Computed values

Pca2₁ Hf0.5Zr0.5O2 with 6.25% C on the cation sites, cell and ions relaxed to zero stress, single Hf15Zr15C2O64 SQS cell, single-domain state, 1 along the long axis, 3 along P measured from the fluorite phase / DFT (LDA) (remark: not checked against measurements) / piezoelectric strain coefficient d33 -1.2 pm/V / piezoelectric strain coefficient d31 -1.2 pm/V / piezoelectric strain coefficient d32 -1.9 pm/V / piezoelectric strain coefficient d15 -1.4 pm/V / piezoelectric strain coefficient d24 7.4 pm/V / d33,f (clamped film, along c) -2.31 pm/V
Sr-Sn co-doped wurtzite GaN with 12.5% Sr and 12.5% Sn on the cation sites, zero external stress, random alloy modelled by one Ga36Sr6Sn6N48 SQS, no domain walls / DFT (LDA) (remark: the same calculation in r2SCAN+rVV10 missed its lab check; the gap is narrow, which makes responses unsure) / piezoelectric strain coefficient d33 4.6 pm/V / piezoelectric strain coefficient d31 -2.4 pm/V / piezoelectric strain coefficient d15 -4.9 pm/V / d33,f (clamped film, along c) 2.94 pm/V
wurtzite Al0.67Sc0.33N with Ga on 50% of the cation sites, stress-free, one quasi-random Ga24Sc16Al8N48 cell, single domain / DFT-r2SCAN (remark: the same calculation in r2SCAN+rVV10 missed its lab check) / piezoelectric strain coefficient d33 12.8 pm/V / piezoelectric strain coefficient d31 -5.0 pm/V / piezoelectric strain coefficient d15 -2.9 pm/V / d33,f (clamped film, along c) 7.59 pm/V
GaN (wurtzite), O content 6.25% of anion sites, compensating cation vacancies 2.08% of cation sites, Ga47N45O3 supercell, cell relaxed to zero stress, no domain walls / r2SCAN+rVV10 (remark: this method missed its lab check) / piezoelectric strain coefficient d33 2.8 pm/V / piezoelectric strain coefficient d31 -1.5 pm/V / piezoelectric strain coefficient d15 -3.6 pm/V / d33,f (clamped film, along c) 2.01 pm/V
wurtzite AlN with Zn on 6.25% of the cation sites and compensating vacancies on 2.08% of the N sites, zero external stress, random alloy modelled by one Al45Zn3N47 SQS, no domain walls / DFT (LDA) (remark: the same calculation in r2SCAN+rVV10 missed its lab check) / piezoelectric strain coefficient d33 6.8 pm/V / piezoelectric strain coefficient d31 -2.7 pm/V / piezoelectric strain coefficient d15 -3.5 pm/V / d33,f (clamped film, along c) 5.02 pm/V
Sc- and Nb-codoped o-ZrO2 (Pca2₁), Sc at 3.12% and Nb at 3.12% of the cation sublattice, cell and ions relaxed to zero stress, single Zr30ScNbO64 SQS cell, single-domain state, 1 along the long axis, 3 along P measured from the fluorite phase / DFT-HSE06 (remark: not checked against measurements) / piezoelectric strain coefficient d33 -1.6 pm/V / piezoelectric strain coefficient d31 -5.2 pm/V / piezoelectric strain coefficient d32 -2.5 pm/V / piezoelectric strain coefficient d15 -4.5 pm/V / piezoelectric strain coefficient d24 7.4 pm/V / d33,f (clamped film, along c) -3.67 pm/V
Sc-substituted wurtzite GaN (33.3% of all cation sites) with neighboring c-plane cation layers filled one by one, Ga32Sc16N48 supercell, cell relaxed to zero stress, no domain walls / DFT (LDA) (remark: the same calculation in r2SCAN+rVV10 missed its lab check) / piezoelectric strain coefficient d33 5.6 pm/V / piezoelectric strain coefficient d31 -2.5 pm/V / piezoelectric strain coefficient d15 -6.9 pm/V / d33,f (clamped film, along c) 3.54 pm/V
Pca2₁ HfO2 with 18.8% Ce on the cation sites, cell and ions relaxed to zero stress, single Hf26Ce6O64 SQS cell, single-domain state, 1 along the long axis, 3 along P measured from the fluorite phase / r2SCAN+rVV10 (remark: not checked against measurements) / piezoelectric strain coefficient d33 -2.8 pm/V / piezoelectric strain coefficient d31 -1.8 pm/V / piezoelectric strain coefficient d32 -1.8 pm/V / piezoelectric strain coefficient d15 -1.4 pm/V / piezoelectric strain coefficient d24 7.6 pm/V / d33,f (clamped film, along c) -4.03 pm/V
Al0.67Sc0.33N (wurtzite), O content 6.25% of anion sites, compensating cation vacancies 2.08% of cation sites, zero external stress, random alloy modelled by one Al31Sc16N45O3 SQS, no domain walls / DFT-HSE06 (remark: the same calculation in r2SCAN+rVV10 missed its lab check) / piezoelectric strain coefficient d33 20.1 pm/V / piezoelectric strain coefficient d31 -7.1 pm/V / piezoelectric strain coefficient d15 -2.3 pm/V / d33,f (clamped film, along c) 11.51 pm/V
wurtzite Al0.83Sc0.17N with In on 8.33% of the cation sites, stress-free, one quasi-random Al36Sc8In4N48 cell, single domain / r2SCAN+rVV10 (remark: this method missed its lab check) / piezoelectric strain coefficient d33 9.9 pm/V / piezoelectric strain coefficient d31 -3.9 pm/V / piezoelectric strain coefficient d15 -3.1 pm/V / d33,f (clamped film, along c) 6.49 pm/V
wurtzite AlN with Sr on 12.5% of the cation sites and Sn on 12.5% of the cation sites, stress-free, one quasi-random Al36Sr6Sn6N48 cell, single domain / DFT-HSE06 (remark: the same calculation in r2SCAN+rVV10 missed its lab check) / piezoelectric strain coefficient d33 5.6 pm/V / piezoelectric strain coefficient d31 -2.6 pm/V / piezoelectric strain coefficient d15 -4.3 pm/V / d33,f (clamped film, along c) 3.81 pm/V
Al,F-codoped polar orthorhombic HfO2 (Pca2₁) with Al on 12.5% of cation sites and F on 6.25% of anion sites, cell and ions relaxed to zero stress, single Hf28Al4O60F4 SQS cell, single-domain state, 1 along the long axis, 3 along P measured from the fluorite phase / DFT-r2SCAN (remark: not checked against measurements; a more distorted form of the stress-free polar phase is lower; uncertain, as one strain is very soft) / piezoelectric strain coefficient d33 -3.1 pm/V / piezoelectric strain coefficient d31 -14.6 pm/V / piezoelectric strain coefficient d32 -0.8 pm/V / piezoelectric strain coefficient d15 -15.7 pm/V / piezoelectric strain coefficient d24 4.1 pm/V
wurtzite GaN with Yb on 25% of the cation sites, stress-free, one quasi-random Ga36Yb12N48 cell, single domain / DFT-PBEsol (remark: the same calculation in r2SCAN+rVV10 missed its lab check) / piezoelectric strain coefficient d33 10.9 pm/V / piezoelectric strain coefficient d31 -4.6 pm/V / piezoelectric strain coefficient d15 -4.2 pm/V / d33,f (clamped film, along c) 6.50 pm/V
Al- and V-codoped o-HfO2 (Pca2₁), Al at 3.12% and V at 3.12% of the cation sublattice, cell and ions relaxed to zero stress, single Hf30AlVO64 SQS cell, single-domain state, 1 along the long axis, 3 along P measured from the fluorite phase / DFT-HSE06 (remark: not checked against measurements) / piezoelectric strain coefficient d33 -2.1 pm/V / piezoelectric strain coefficient d31 -10.0 pm/V / piezoelectric strain coefficient d32 -0.5 pm/V / piezoelectric strain coefficient d15 -10.7 pm/V / piezoelectric strain coefficient d24 8.1 pm/V / d33,f (clamped film, along c) -4.15 pm/V
erbium-doped wurtzite AlN (16.7% of cation sites), zero external stress, random alloy modelled by one Al40Er8N48 SQS, no domain walls / DFT-r2SCAN (remark: the same calculation in r2SCAN+rVV10 missed its lab check) / piezoelectric strain coefficient d33 9.0 pm/V / piezoelectric strain coefficient d31 -3.8 pm/V / piezoelectric strain coefficient d15 -3.4 pm/V / d33,f (clamped film, along c) 5.94 pm/V
dysprosium-doped wurtzite AlN (33.3% of cation sites), zero external stress, random alloy modelled by one Al32Dy16N48 SQS, no domain walls / DFT-r2SCAN (remark: the same calculation in r2SCAN+rVV10 missed its lab check) / piezoelectric strain coefficient d33 14.7 pm/V / piezoelectric strain coefficient d31 -6.5 pm/V / piezoelectric strain coefficient d15 -5.2 pm/V / d33,f (clamped film, along c) 8.07 pm/V
boron-doped wurtzite GaN (4.17% of cation sites), zero external stress, random alloy modelled by one Ga46B2N48 SQS, no domain walls / DFT-PBEsol (remark: the same calculation in r2SCAN+rVV10 missed its lab check) / piezoelectric strain coefficient d33 2.5 pm/V / piezoelectric strain coefficient d31 -1.3 pm/V / piezoelectric strain coefficient d15 -2.9 pm/V / d33,f (clamped film, along c) 1.81 pm/V
gadolinium- and germanium-doped Pca2_1 ZrO2 with the two dopants on 6.25% and 3.12% of the cation sites respectively and 1.56% of the O sites vacant for charge compensation, cell and ions relaxed to zero stress, single Zr29Gd2GeO63 SQS cell, single-domain state, 1 along the long axis, 3 along P measured from the fluorite phase / DFT (LDA) (remark: not checked against measurements; functionals disagree widely) / piezoelectric strain coefficient d33 -3.7 pm/V / d33,f (clamped film, along c) -4.75 pm/V
w-GaN with 12.5% Zr and 4.17% compensating vacancies on the cation sublattice, zero external stress, random alloy modelled by one Ga40Zr6N48 SQS, no domain walls / DFT-PBEsol (remark: the same calculation in r2SCAN+rVV10 missed its lab check) / piezoelectric strain coefficient d33 7.8 pm/V / piezoelectric strain coefficient d31 -2.8 pm/V / piezoelectric strain coefficient d15 -3.3 pm/V / d33,f (clamped film, along c) 5.75 pm/V
Pca2₁ Hf0.5Zr0.5O2 with 18.8% Ce on the cation sites, cell and ions relaxed to zero stress, single Hf13Zr13Ce6O64 SQS cell, single-domain state, 1 along the long axis, 3 along P measured from the fluorite phase / DFT-r2SCAN (remark: not checked against measurements) / piezoelectric strain coefficient d33 -1.8 pm/V / piezoelectric strain coefficient d31 -2.9 pm/V / piezoelectric strain coefficient d32 -2.1 pm/V / piezoelectric strain coefficient d15 -2.4 pm/V / piezoelectric strain coefficient d24 8.7 pm/V / d33,f (clamped film, along c) -3.43 pm/V
polar orthorhombic (Pca21) ZrO2 with Ce on 12.5% of the cation sites, with the dopants clustered on neighbouring sites, stress-free, Zr28Ce4O64 cell, single domain, axis 1 the long one and 3 along the polarization as counted from fluorite / DFT-HSE06 (remark: not checked against measurements) / piezoelectric strain coefficient d33 -1.8 pm/V / piezoelectric strain coefficient d31 -4.3 pm/V / piezoelectric strain coefficient d32 -2.5 pm/V / piezoelectric strain coefficient d15 -3.6 pm/V / piezoelectric strain coefficient d24 7.7 pm/V / d33,f (clamped film, along c) -3.73 pm/V
Pca2₁ Hf0.5Zr0.5O2 with 6.25% Si on the cation sites, cell and ions relaxed to zero stress, single Hf15Zr15Si2O64 SQS cell, single-domain state, 1 along the long axis, 3 along P measured from the fluorite phase / DFT-PBEsol (remark: not checked against measurements; uncertain, as one strain is very soft) / piezoelectric strain coefficient d33 -3.0 pm/V / piezoelectric strain coefficient d31 -6.0 pm/V / piezoelectric strain coefficient d32 -1.5 pm/V / piezoelectric strain coefficient d15 -14.6 pm/V / piezoelectric strain coefficient d24 11.5 pm/V
w-Al0.67Sc0.33N with 6.25% Hf and 2.08% compensating vacancies on the cation sublattice, zero external stress, random alloy modelled by one Al28Sc16Hf3N48 SQS, no domain walls / DFT-PBEsol (remark: the same calculation in r2SCAN+rVV10 missed its lab check) / piezoelectric strain coefficient d33 40.4 pm/V / piezoelectric strain coefficient d31 -14.0 pm/V / piezoelectric strain coefficient d15 -2.0 pm/V / d33,f (clamped film, along c) 18.08 pm/V
gadolinium-doped wurtzite Al0.75Sc0.25N (8.33% of cation sites), zero external stress, random alloy modelled by one Al32Sc12Gd4N48 SQS, no domain walls / DFT-HSE06 (remark: the same calculation in r2SCAN+rVV10 missed its lab check) / piezoelectric strain coefficient d33 17.9 pm/V / piezoelectric strain coefficient d31 -6.8 pm/V / piezoelectric strain coefficient d15 -3.2 pm/V / d33,f (clamped film, along c) 10.31 pm/V
indium-doped wurtzite AlN (4.17% of cation sites), zero external stress, random alloy modelled by one Al46In2N48 SQS, no domain walls / DFT-PBEsol (remark: the same calculation in r2SCAN+rVV10 missed its lab check) / piezoelectric strain coefficient d33 5.9 pm/V / piezoelectric strain coefficient d31 -2.5 pm/V / piezoelectric strain coefficient d15 -3.3 pm/V / d33,f (clamped film, along c) 4.38 pm/V
Pca2₁ HfO2 with 3.12% Ce on the cation sites, cell and ions relaxed to zero stress, single Hf31CeO64 SQS cell, single-domain state, 1 along the long axis, 3 along P measured from the fluorite phase / r2SCAN+rVV10 (remark: not checked against measurements) / piezoelectric strain coefficient d33 -2.3 pm/V / piezoelectric strain coefficient d31 -2.4 pm/V / piezoelectric strain coefficient d32 -1.8 pm/V / piezoelectric strain coefficient d15 -2.2 pm/V / piezoelectric strain coefficient d24 6.6 pm/V / d33,f (clamped film, along c) -3.64 pm/V
boron-doped wurtzite Ga0.75Sc0.25N (16.7% of cation sites), zero external stress, random alloy modelled by one Ga28Sc12B8N48 SQS, no domain walls / DFT-PBEsol (remark: the same calculation in r2SCAN+rVV10 missed its lab check) / piezoelectric strain coefficient d33 9.7 pm/V / piezoelectric strain coefficient d31 -4.2 pm/V / piezoelectric strain coefficient d15 -3.0 pm/V / d33,f (clamped film, along c) 5.80 pm/V
polar orthorhombic (Pca21) Hf0.5Zr0.5O2 with Ca on 6.25% of the cation sites and compensating vacancies on 3.12% of the O sites, stress-free, one quasi-random Hf15Zr15Ca2O62 cell, single domain, axis 1 the long one and 3 along the polarization as counted from fluorite / DFT-HSE06 (remark: not checked against measurements) / piezoelectric strain coefficient d33 -1.0 pm/V / piezoelectric strain coefficient d31 -2.3 pm/V / piezoelectric strain coefficient d32 -2.7 pm/V / piezoelectric strain coefficient d15 -3.2 pm/V / piezoelectric strain coefficient d24 6.0 pm/V / d33,f (clamped film, along c) -2.48 pm/V
w-GaN:(Be,O) with Be substituting 8.33% of cations and O substituting 8.33% of anions, zero external stress, random alloy modelled by one Ga44Be4N44O4 SQS, no domain walls / DFT-HSE06 (remark: the same calculation in r2SCAN+rVV10 missed its lab check) / piezoelectric strain coefficient d33 2.8 pm/V / piezoelectric strain coefficient d31 -0.6 pm/V / piezoelectric strain coefficient d15 -1.4 pm/V / d33,f (clamped film, along c) 2.58 pm/V
wurtzite AlN with Be on 25% of the cation sites and Ti on 25% of the cation sites, stress-free, one quasi-random Al24Be12Ti12N48 cell, single domain / DFT (LDA) (remark: the same calculation in r2SCAN+rVV10 missed its lab check; linear only in small strains) / piezoelectric strain coefficient d33 33.2 pm/V / piezoelectric strain coefficient d31 -10.5 pm/V / piezoelectric strain coefficient d15 -0.6 pm/V / d33,f (clamped film, along c) 18.34 pm/V
Pca2₁ Hf0.5Zr0.5O2 with 9.38% Ge on the cation sites, cell and ions relaxed to zero stress, single Zr15Hf14Ge3O64 SQS cell, single-domain state, 1 along the long axis, 3 along P measured from the fluorite phase / DFT (LDA) (remark: not checked against measurements; uncertain, as one strain is very soft) / piezoelectric strain coefficient d33 -2.8 pm/V / piezoelectric strain coefficient d31 -3.6 pm/V / piezoelectric strain coefficient d32 -2.0 pm/V / piezoelectric strain coefficient d15 -4.4 pm/V / piezoelectric strain coefficient d24 14.3 pm/V
polar orthorhombic ZrO2 (S.G. 29, Pca21), 3.12% O site vacancies, uncompensated, stress-free Zr32O62 cell, monodomain, 1 = long axis, 3 = polarization direction with fluorite as the nonpolar reference / DFT-r2SCAN (remark: not checked against measurements) / piezoelectric strain coefficient d33 -3.5 pm/V / piezoelectric strain coefficient d31 -2.7 pm/V / piezoelectric strain coefficient d32 -2.8 pm/V / piezoelectric strain coefficient d15 -3.2 pm/V / piezoelectric strain coefficient d24 8.4 pm/V / d33,f (clamped film, along c) -5.29 pm/V